Ni2 Rh1 Ru1 [I-4m2, #119] by DFT (PBEsol) → B_0 280 GPa
Cu12 W1 Zn2 [C2/m, #12] by PET-OMat-S (machine-learned potential) → B_0 138 GPa